Calculated properties

compound & case & theory & remark & ⁷¹Ga NMR quadrupolar coupling parameter C_Q [MHz] \\
\hline
InGaZnO$_{4}$ (amorphous, quench rate = 270 K/ps) & Ga atom (bonded to 4 O at 1.82 to 1.87 Å), pristine, quenched model 2 & r²SCAN with semicore states & such values missed their lab check; a learned potential made the glass & 10.1 \\